At the optB88-vdW level, monoclinic TaW₃S₅Se₃ in Pm, No. 6 shows a near-Fermi-level density of states (DOS, window half-width ≈ 0.4 eV) of 0.239 states/eV per atom.

At the r²SCAN level, Pd2SiGe5P4 in P1 shows a near-Fermi-level density of states (DOS, window half-width ≈ 0.4 eV) of 0.118 states/eV per atom and an energy relative to the composition-weighted average of PdSi₃P₂ and PdGe₃P₂ in their P1 forms of 16.50 meV atom⁻¹.

At the r²SCAN level, tetragonal La₂Ir₃RhGe₄ in P-4m2, No. 115 shows a near-Fermi-level density of states (DOS, window half-width ≈ 0.4 eV) of 0.509 states/eV per atom.

At the BLYP level, Re substituting for Mn in Sc3Zr3MnSb2 in P-62m (25% Re) shows a near-Fermi-level density of states (DOS, window half-width ≈ 0.4 eV) of 1.111 states/eV per atom, a spin polarisation of the electronic states near the Fermi level of 10.13 %, a cell spin magnetic moment of 5.47 Bohr magnetons and a highest spin moment of any atom of 1.864 Bohr magnetons.

At the PBEsol level, the neutral Rh vacancy in tetragonal RhPtNi₂Ge₂ in P4mm, No. 99 (24-atom cell) shows a near-Fermi-level density of states (DOS, window half-width ≈ 0.4 eV) of 0.416 states/eV per atom.

At the HSE06 level, hexagonal MoPt₃Pd₃ in P6₃/m, No. 176 shows a near-Fermi-level density of states (DOS, window half-width ≈ 0.4 eV) of 0.525 states/eV per atom.

At the r²SCAN level, hexagonal Y₆Ni₃PtAg₆ in P-6, No. 174 shows a near-Fermi-level density of states (DOS, window half-width ≈ 0.4 eV) of 0.588 states/eV per atom and an energy relative to the composition-weighted average of Y₃Pt₂Ag₃ and Y₃Ni₂Ag₃ in their P-62m forms of 2.669 meV atom⁻¹.

At the LDA level, In substituting for Al in rhombohedral Nb₂Cr₃Al in R-3m, No. 166 (1 in 4) shows a near-Fermi-level density of states (DOS, window half-width ≈ 0.4 eV) of 0.697 states/eV per atom.